| formula | space group | system | theory | remark | WF [eV] | measured |
|---|---|---|---|---|---|---|
| LiTiO2 | I4_1/amd, No. 141 | (001) facet, 8.4 Å film | r2SCAN+rVV10 | - | 2.29 | - |
| WSiC2 | R3m, No. 160 | (11-20) facet, 9.3 Å film | WC | - | 4.57 | - |
| RhCuAl4 | I422 | (100) surface, 6.0 Å film | DFT (PBE) | - | 4.29 | - |
| CaBi2 | - | (001) film, about 9 Å thick, with Sr for the outermost Ca | DFT (PBEsol) | - | 3.20 | - |
| Heusler NbNi2Al | - | (110) facet, 4.2 Å film | DFT (LDA) | doubtful | 4.35 | - |
| RhPbBi | Ima2, No. 46 | (010) facet, 6.7 Å film | revPBE | - | 3.50 | - |
| rock-salt HfN | Fm-3m, No. 225 | (001) facet, 9.1 Å film | DFT (r2SCAN) | - | 2.19 | HfN (Fm-3m): work function 3.7 eV |
| TiNbAl6 | C2/m, No. 12 | (010) facet, 9.6 Å film | DFT (PBEsol) | - | 4.13 | - |
| FeB | Cmcm, No. 63 | (001) facet, 8.9 Å film | DFT (PBE) | - | 5.02 | FeB (Pnma): work function 3.6 eV |
| Bi4S3Te3 | - | point defect I_S (3-fold site) in a sheet, 1 in 6 | DFT (PBE) | doubtful | 4.49 | - |
| FePdSi2 | P2_1, No. 4 | (001) facet, 18.7 Å film | DFT (PBE) | doubtful | 4.60 | - |
| rock-salt CdO | - | (110) facet, 8.3 Å film | PBE+D3 | - | 4.78 | - |